With r2SCAN on HSE06 geometries, we obtain for Cl on the C site adjacent to vanadium on the Si site in 4H-silicon carbide (4H, Q = 0, total spin S = 1, k-site C and k-site Si, approximate Cs site symmetry) a total carbon spin population of 0.08 electrons, a total chlorine spin population of 0.04 electrons, a total silicon spin population of 0.13 electrons and a total vanadium spin population of 1.75 electrons.